{"compound": "Be2H2(NH2)Br", "space_group": "C2", "method": "r2SCAN+rVV10", "net moment [μB/atom]": 0.00}